DFT results

At the r2SCAN+rVV10 on r2SCAN geometries level, the recoil ejection of AsS from the surface of GaAs(100)-(2×2), ending in As-S pairs (kick along the outward normal to the group AsS as a whole with ligands that it shared with its neighbours, which has 2 As-Ga and 2 S-Ga bonds to the surface and whose As is outermost, 1.28 nm² cell at 0 K) (remark: not checked against measurements) shows a frozen-atom removal energy (to take neutral AsS far away with every atom frozen) of 7.39 eV.

According to PBEsol on r2SCAN geometries, the recoil ejection of NH3 from the surface of initially bare β-Si3N4(10-10), then modified (added HF: 6.8 per nm²) (kick to the intact NH3 along the outward normal, no covalent anchoring, N sitting 0.69 Å lower than the highest atom, cell area 1.32 nm², 0 K) (remark: not checked against measurements) has a frozen-atom removal energy (to take neutral NH3 far away with every atom frozen) of 0.55 eV.

According to r²SCAN, the recoil ejection of Cl from the surface of (-111) surface of monoclinic HfO2, originally clean, then dosed with 0.8 HCl per nm² (outermost Cl atom with 3 Cl-Hf bonds to the surface, recoil along the outward surface normal, 1.31 nm² cell, 0 K) (remark: not checked against measurements) has a frozen-atom removal energy (to take neutral Cl far away with every atom frozen) of 5.50 eV.

At the PBEsol on r2SCAN geometries level, the recoil ejection of SiF3 from the surface of α-cristobalite SiO2(101) with 4.9 F per nm², then modified (O replaced by 2 F: 3.7 per nm²) (SiF3 launched as a whole along the outward normal, its Si having 1 bond to surface O and lying 1.02 Å below the outermost atom, 1.63 nm² surface cell, T = 0 K) (remark: not checked against measurements) shows a frozen-atom removal energy (to take neutral SiF3 far away with every atom frozen) of 6.42 eV.

According to HSE06 on r2SCAN geometries, the recoil ejection of GeHSiCl3 from the surface of H/Si0.5Ge0.5(100)-(2×1) (1 H per dimer atom) + HCl (3.3 nm⁻²) (outward normal kick, whole GeHSiCl3 moiety, anchored by 1 Ge-Ge and 1 Ge-Si back-bonds, Ge 3.46 Å below the highest atom, 1.22 nm² cell, 0 K) (remark: not checked against measurements) has a frozen-atom removal energy (to take neutral GeHSiCl3 far away with every atom frozen) of 4.18 eV.

At the PBEsol on r2SCAN geometries level, the recoil ejection of MoF from the surface of clean Mo(100) surface after addition of 1.3 F/nm² (kick along the outward normal to the group MoF as a whole with ligands that it shared with its neighbours, which has 9 Mo-Mo and 1 F-Mo bonds to the surface and whose Mo lies 1.69 Å below the highest atom, 0.79 nm² cell at 0 K) (remark: the same calculation in r2SCAN missed its lab check on differences between elements' cohesive energies) shows a frozen-atom removal energy (to take neutral MoF far away with every atom frozen) of 8.87 eV.

At the HSE06 on r2SCAN geometries level, the recoil ejection of SiCl from the surface of Si(100)(2×1) with OH–Si–Si–H dimers all oriented the same way in the row, after Cl replaces 0.8 OH/nm² (SiCl recoiling as a unit along the outward normal, bound to the surface by 3 Si–Si bonds, its Si initially 2.10 Å below the uppermost atom, 1.18 nm² supercell at 0 K) (remark: the same calculation in r2SCAN missed its lab check on differences between elements' cohesive energies) shows a frozen-atom removal energy (to take neutral SiCl far away with every atom frozen) of 6.45 eV.

According to r²SCAN, the recoil ejection of ZrBr3 from the surface of (-111) surface of monoclinic ZrO2, originally clean, then Br-substituted (O replaced by 2 Br, 6.8 per nm²) (center-of-mass impulse on ZrBr3 along the outward normal, with its Zr atom 2.12 Å below the highest atom and 3 Zr-Br bonds to the substrate, cell area 1.33 nm², T = 0 K) (remark: not checked against measurements) has a frozen-atom removal energy (to take neutral ZrBr3 far away with every atom frozen) of 4.45 eV.

According to r2SCAN+rVV10 on r2SCAN geometries, the recoil ejection of O from the surface of IrO2(110) surface without adsorbates (outermost O atom with 2 O-Ir bonds to the surface, recoil along the outward surface normal, 1.20 nm² cell, 0 K) (remark: not checked against measurements; r2SCAN probably overstates the slab's magnetism) has a frozen-atom removal energy (to take neutral O far away with every atom frozen) of 5.71 eV.

At the r²SCAN level, the recoil ejection of CuCl from the surface of Cu(100), with half a layer of Cl in fourfold hollows (c(2×2)) (kick along the outward normal to the group CuCl as a whole with ligands that it shared with its neighbours, which has 8 Cu-Cu, 1 Cu-Cl and 3 Cl-Cu bonds to the surface and whose Cu lies 1.66 Å below the highest atom, 1.01 nm² cell at 0 K) (remark: this method missed its lab check on differences between elements' cohesive energies) shows a frozen-atom removal energy (to take neutral CuCl far away with every atom frozen) of 4.55 eV.

At the r²SCAN level, the recoil ejection of TiO from the surface of O-substituted TiN(100) (5.6 O per nm² on N sites), initially bare (Ti at z_top − 0.27 Å (z_top = highest atom), TiO kicked as one unit along the outward normal with its shared ligands, bonded to the surface via 3 Ti-N, 1 Ti-O and 4 O-Ti, A = 0.71 nm², T = 0 K) (remark: not checked against measurements) shows a frozen-atom removal energy (to take neutral TiO far away with every atom frozen) of 11.72 eV.

At the r²SCAN level, the recoil ejection of Cl from the surface of clean Ge(100)-p(2×2) buckled-dimer surface after addition of 0.8 HCl per nm² (Cl knocked outward at 0° to the surface normal, no atom higher, 1 Cl-Ge bond to the substrate, 1.28 nm² supercell at 0 K) (remark: this method missed its lab check on differences between elements' cohesive energies) shows a frozen-atom removal energy (to take neutral Cl far away with every atom frozen) of 3.64 eV.

According to PBEsol on r2SCAN geometries, the recoil ejection of F from the surface of AlN(0001), with NH2 on three in four of the top Al atoms and NH3 on the rest, then modified (NH2 replaced by F: 1.0 per nm²) (F bonded to 1 surface Al atom and 0.80 Å lower than the highest atom, initial velocity along the outward normal, 1.00 nm² supercell, T = 0 K) (remark: not checked against measurements) has a frozen-atom removal energy (to take neutral F far away with every atom frozen) of 7.52 eV.

At the HSE06 on r2SCAN geometries level, the recoil ejection of O from the surface of bare a-InGaZnO4 surface (outward normal kick, O site with 1 O-Zn and 2 O-Ga bonds to the surface, 0.90 Å down from the uppermost atom, 1.16 nm² surface cell at 0 K) (remark: not checked against measurements; a learned potential made the glass) shows a frozen-atom removal energy (to take neutral O far away with every atom frozen) of 7.12 eV.

According to RPBE on r2SCAN geometries, the recoil ejection of O from the surface of bare anatase TiO2(101) (outermost O atom with 2 O-Ti bonds to the surface, recoil along the outward surface normal, 1.16 nm² cell, 0 K) (remark: not checked against measurements) has a frozen-atom removal energy (to take neutral O far away with every atom frozen) of 8.06 eV.

According to HSE06 on r2SCAN geometries, the recoil ejection of S2MoF3 from the surface of F-modified monolayer MoS2 (2.9 F/nm²) (center-of-mass impulse on S2MoF3 along the outward normal, with its S atom 3.93 Å below the highest atom and 2 S-Mo bonds to the substrate, cell area 1.40 nm², T = 0 K) (remark: not checked against measurements) has a frozen-atom removal energy (to take neutral S2MoF3 far away with every atom frozen) of 2.74 eV.

At the RPBE on r2SCAN geometries level, the recoil ejection of AlCl from the surface of initially bare α-Al2O3(0001), then modified (O replaced by 2 Cl: 5.1 per nm²) (kick along the outward normal to the group fragment of 1 Al and 1 Cl as a whole with ligands that it shared with its neighbours, which has 2 Al-O, 2 Al-Cl and 1 Cl-Al bonds to the surface and whose Al lies 4.32 Å below the highest atom, 1.37 nm² cell at 0 K) (remark: not checked against measurements) shows a frozen-atom removal energy (to take neutral fragment of 1 Al and 1 Cl far away with every atom frozen) of 8.70 eV.

According to r2SCAN+rVV10 on r2SCAN geometries, the recoil ejection of H from the surface of amorphous Si2N2O with NH2, OH and NH at 1.7, 3.4 and 3.4 per nm² respectively (H knocked outward at 0° to the surface normal, no atom higher, 1 H-N bond to the substrate, 1.18 nm² supercell at 0 K) (remark: not checked against measurements; a learned potential made the glass) has a frozen-atom removal energy (to take neutral H far away with every atom frozen) of 5.07 eV.